{"compound": "a free-standing (001) film of 6 cation layers cut from polar orthorhombic (Pca21) Hf0.5Zr0.5O2", "system": "polar axis c, Hf and Zr in alternate planes, 1×2 cell, with 2 × (OH⁻ added on the positive face and H⁺ added on the negative face), doped with 2 Sm for Hf and 1 O vacancy per 53 Å² cell, dopants in the outermost cation layer at the polarization's negative face", "method": "r²SCAN+rVV10", "remark": "not checked against measurements; includes a lasting rearrangement of the host; sensitive to the arrangement of H", "vacuum-level offset of the doped film minus that of the undoped film (positively polarized surface relative to negatively polarized surface) [eV]": -0.73}
{"compound": "a free-standing (101) film of 6 cation layers cut from tetragonal (P42/nmc) ZrO2", "system": "indexed on a 3.6 × 3.6 × 5.2 Å cell, with 2 H2O taken up on each face, doped with 1 Si for Zr per 45 Å² cell, dopants in the second cation layer", "method": "r²SCAN on r²SCAN+rVV10 geometries", "remark": "not checked against measurements; sensitive to the arrangement of H", "change in vacuum-level discontinuity on dopant incorporation (surface near the dopants minus remote surface) [eV]": 0.30}
{"compound": "substrate-free Hf0.5Zr0.5O2 film with a thickness of 6 cation layers, cut parallel to the (001) plane of the polar Pca21 crystal", "system": "P ∥ c, Hf/Zr layer-ordered, 1×2 supercell, passivated by 2 OH⁻ on the +P face and 2 H⁺ on the −P face, 2 Lu_Hf + 1 V_O per 53 Å², dopants in the central layers", "method": "r²SCAN on r²SCAN+rVV10 geometries", "remark": "not checked against measurements; includes a rearrangement of a face; sensitive to the arrangement of H; its sign can depend on which middle layer the dopants took", "vacuum-level offset of the doped film minus that of the undoped film (positively polarized surface relative to negatively polarized surface) [eV]": -1.21}
{"compound": "substrate-free Hf0.5Zr0.5O2 film with a thickness of 6 cation layers, cut parallel to the (111) plane of the polar Pca21 crystal", "system": "polar axis c, Hf and Zr in alternate planes, 1×2 cell, with 2 × (OH⁻ added on the positive face and H⁺ added on the negative face), doped with 1 Si for Hf per 91 Å² cell, dopants in the outermost cation layer at the polarization's positive face", "method": "LDA on r²SCAN+rVV10 geometries", "remark": "not checked against measurements; includes a lasting rearrangement of the host; sensitive to the arrangement of H", "vacuum-level offset of the doped film minus that of the undoped film (positively polarized surface relative to negatively polarized surface) [eV]": -0.07}
{"compound": "substrate-free Hf0.5Zr0.5O2 film with a thickness of 6 cation layers, cut parallel to the (111) plane of the polar Pca21 crystal", "system": "P ∥ c, Hf/Zr layer-ordered, 1×2 supercell, passivated by 2 OH⁻ on the +P face and 2 H⁺ on the −P face, 2 Y_Hf + 1 V_O per 91 Å², dopants in the central layers", "method": "PBEsol on r²SCAN+rVV10 geometries", "remark": "not checked against measurements; sensitive to the arrangement of H; its sign can depend on which middle layer the dopants took", "vacuum-level offset of the doped film minus that of the undoped film (positively polarized surface relative to negatively polarized surface) [eV]": 0.07}
{"compound": "a free-standing (001) film of 6 cation layers cut from polar orthorhombic (Pca21) Hf0.5Zr0.5O2", "system": "polar axis c, Hf and Zr in alternate planes, 1×2 cell, with 2 × (OH⁻ added on the positive face and H⁺ added on the negative face), doped with 1 Be for Hf and 1 O vacancy per 53 Å² cell, dopants in the outermost cation layer at the polarization's positive face", "method": "LDA on r²SCAN+rVV10 geometries", "remark": "not checked against measurements; includes a lasting rearrangement of the host; sensitive to the arrangement of H", "vacuum-level offset of the doped film minus that of the undoped film (positively polarized surface relative to negatively polarized surface) [eV]": 0.14}
{"compound": "substrate-free ZrO2 film with a thickness of 6 cation layers, cut parallel to the (001) plane of the polar Pca21 crystal", "system": "P along [001], 1×2 supercell, 2 each of OH⁻ on the (+) polar surface and H⁺ on the (−) polar surface, Zr-site doping with 2 Sc plus 1 O vacancy per 53 Å² supercell, Sc in cation layer 1 counted from the (−) surface", "method": "PBEsol on r²SCAN+rVV10 geometries", "remark": "not checked against measurements; sensitive to the arrangement of H", "vacuum-level offset of the doped film minus that of the undoped film (positively polarized surface relative to negatively polarized surface) [eV]": 0.04}
{"compound": "substrate-free HfO2 film with a thickness of 6 cation layers, cut parallel to the (001) plane of the polar Pca21 crystal", "system": "polar axis c, 1×2 cell, 2 OH⁻ on the positive face and 2 H⁺ on the negative face, co-doped with 1 Nb for Hf and 1 N for O per 52 Å² cell, dopants in the outermost cation layer at the negative face", "method": "LDA on r²SCAN+rVV10 geometries", "remark": "not checked against measurements; sensitive to the arrangement of H", "vacuum-level offset of the doped film minus that of the undoped film (positively polarized surface relative to negatively polarized surface) [eV]": -1.10}
{"compound": "a free-standing (101) film of 6 cation layers cut from tetragonal (P42/nmc) ZrO2", "system": "indexed on a 3.6 × 3.6 × 5.2 Å cell, with 2 H2O taken up on each face, doped with 2 N for O and 1 O vacancy per 45 Å² cell, dopants in the outermost cation layer", "method": "r²SCAN+rVV10", "remark": "not checked against measurements; sensitive to the arrangement of H", "change in vacuum-level discontinuity on dopant incorporation (surface near the dopants minus remote surface) [eV]": -0.29}